DFT results

According to LDA, a TiO2/SnO2 superlattice (rutile phase, (110) stacking) (2 and 1 cation planes in turn, stress-free) (remark: not checked against measurements; the rutile cell can't hold a distortion that may lower it) has a ΔE relative to 0.667 TiO2 (rutile) + 0.333 SnO2 (rutile) of 102.4 meV per formula unit.